| formula | space group | case | method | remark | result |
|---|---|---|---|---|---|
| Ca3Al2Ge2 | Immm | r2SCAN structure, axes a < b < c | r2SCAN | - | mean Fermi velocity vF 5.33 ×10⁵ m/s |
| initially bare AlN(10-10), after adsorbing 2.2 Cl per nm² | - | 0.93 nm² cell | r2SCAN+rVV10 | from a provisional projection | mean ICOHP in the starting surface of the nitrogen–aluminum back bonds that remain intact, surface N subsequently bonded to 1 added Cl -6.81 eV; post-modification mean ICOHP of surviving back bonds to Al at surface N bonded to 1 added Cl -5.14 eV |
| gas-phase reaction cyclo[CH2CHCHCH2CHCHCHCH] → cyclo[CCCH2CHCHCH2CHCH] + H2 | - | - | r2SCAN+rVV10//PBE0-D3(BJ) | not checked against measurements | heat of reaction, ΔH, at 298 K 225.8 kJ/mol |
| gas-phase reaction Al(CH3)Cl2 → AlCl2 + CH3 | - | - | RPBE//PBE0-D3(BJ) | not checked against measurements | heat of reaction, ΔH, at 298 K 308.5 kJ/mol |
| α-cristobalite SiO2(101) with 4.9 single silanols per nm² | - | gain peak (mostly the bend of CH bonded to two C and Hf) in the infrared difference spectrum (after less before, reacting groups only, field normal to the surface, 20 cm-1 line width) of the step O-H* + Hf(MeCp)2Me(OMe) → O-Hf(MeCp)2(OMe)* + CH4, 1.6 nm² cell | r2SCAN+rVV10 | not checked against measurements; the product may have lower forms | IR intensity gained per cell (single-line equivalent at equal height) 2.5 km/mol |
| gaseous AsBr3 | - | name: arsenic tribromide | CCSD(T)//ωB97X-D3(BJ) | not checked against measurements | adiabatic ionisation potential (AIP) 9.76 eV; vertical electron affinity EA_v 0.58 eV; EA_ad 1.99 eV; vertical electron detachment energy of the anion 3.85 eV |
| aqueous conversion of [ScCl(H2O)7]²⁺ (square antiprismatic, singlet) to [ScCl(H2O)6]²⁺ (pentagonal bipyramidal, singlet) | - | atom balance closed with H2O(liq) | ωB97M-V/SMD//B3LYP-D4 with no outer waters | not checked against measurements | change in standard Gibbs free energy at 25 °C -8.2 kJ/mol |
| amorphous InGaZnO_x (In/Ga/Zn molar ratio 1/3/6) | - | O atom (bonded to 1 Ga and 2 Zn; 3.24 Å from the defect) at an O vacancy (charge +2; the missing O was bonded to 1 In, 2 Ga and 1 Zn; nearest metals Zn at 2.3 Å, In at 2.6 Å, Ga at 2.8 Å, Ga at 2.9 Å and Ga at 3.1 Å) | r2SCAN | such values missed their lab check; a learned potential made the glass | oxygen-17 quadrupolar coupling C_Q 4.59 MHz; electric field gradient asymmetry parameter 0.66 |
| polar orthorhombic HfO2 with Si substituting for 6.25% of the cations | - | biaxially strained (+1%) (001) film, one Hf30Si2O64 special quasi-random supercell, monodomain state, direction 1 the long axis and direction 3 the polar axis, with P measured from fluorite | LDA | not checked against measurements | stiffness tensor element c44 83 GPa; stiffness tensor element c55 57 GPa; stiffness tensor element c66 90 GPa |
| conversion of adsorbed cyclic CCCHCHCHCH into adsorbed CCHCHCHCHC on Mo3Si(110) with Si termination | - | - | harmonic transition-state theory on r2SCAN+rVV10//rev-vdW-DF2 | the same calculation in rev-vdW-DF2 missed its lab check on barriers | log10 k_fwd (s⁻¹) at 200 °C -2.9; log10 k_fwd (s⁻¹) at 300 °C 0.0; log10 k_fwd (s⁻¹) at 400 °C 2.0; base-10 logarithm of the reverse reaction rate constant in s⁻¹ at 300 °C 3.6 |
| one Mn atom on a free-standing trigonal-prismatic (1H) MoSe2 monolayer lacking one Se atom in the upper face and the Se atom directly beneath it | - | at its landing site | r2SCAN+rVV10 | - | net Bader charge of Mn 0.60 e; Hirshfeld atomic spin moment, Mn 3.97 μB; N↑ − N↓ 3 μB; nearest-neighbor Mn–Mo distance 2.60 angstrom |
| V_O–H complex near the a-Al2O3/a-InGaZnO4 interface | - | in the amorphous InGaZnO4, 0.2 Å away from interface 1 | HSE06 | one site in one model; the passivant doesn't stay bonded at the defect; its depth differs with its charge | integrated spin density in charge state +2 1 μB; closest-neighbor bond length of the H atom, to O, charge state +2 0.972 angstrom; IAO charge of the H atom, charge state +2 0.40 e; maximum Hirshfeld spin moment on a single atom (Ga), charge state +2 0.47 μB |
| polar orthorhombic (Pca21) Hf0.5Zr0.5O2 with La on 6.25% of the cation sites and compensating vacancies on 1.56% of the O sites | - | (111) film at -2% biaxial strain, one quasi-random Hf15Zr15La2O63 cell | r2SCAN+rVV10 | - | average transverse effective charge Z*T of La 4.32 e; average transverse effective charge Z*T of Hf 5.23 e; average transverse effective charge Z*T of Zr 5.29 e; average transverse effective charge Z*T of O -2.64 e |
| amorphous InGaZnO_x (In/Ga/Zn molar ratio 3/2/1) | - | In atom (neighbours O at 2.01, 2.05, 2.08 and 2.11 Å; nearest metal Ga at 3.21 Å; 2.72 Å from the defect) at an O vacancy (charge +2; the missing O was bonded to 4 In; nearest metals In at 2.4 Å, In at 2.6 Å, In at 2.6 Å, In at 2.7 Å and Ga at 3.8 Å) | r2SCAN | such values missed their lab check, which had only other elements; a learned potential made the glass; the sign means little, as η is near 1 | indium-115 quadrupolar coupling C_Q 309 MHz; electric field gradient asymmetry parameter 0.94 |
| dibarium nitride | R-3m | after r2SCAN structural relaxation | LAK + Boltzmann transport with a constant relaxation time | the same calculation in r2SCAN missed its lab check on Hall coefficients for a constant mean free path; without dispersion, so weakly bound layers or chains may lie too far apart; so anisotropic that a polycrystal's value can lie far from the mean | 295 K ordinary Hall coeff. (low field, B along a, − for electrons, + for holes) -14.9 ×10⁻¹⁰ m³/C; initial slope dρ_H/dB of the ordinary Hall resistivity at 295 K for B ∥ c (negative if electron-like) -6.83 ×10⁻¹⁰ m³/C; orientationally averaged weak-field ordinary Hall coefficient at 295 K -12.2 ×10⁻¹⁰ m³/C |
| diffusion of the interstitial N along the Σ3 (111)[1-10] symmetric tilt grain boundary in CsCl-type RhAl | - | - | RPBE | not checked against measurements | barrier height for diffusive migration along [1-10] 0.38 eV; barrier height for diffusive migration along [11-2] 0.38 eV; lowest-direction migration energy relative to bulk 0.23 eV; migration barrier in the easiest direction minus the bulk's, plus the segregation energy -0.84 eV |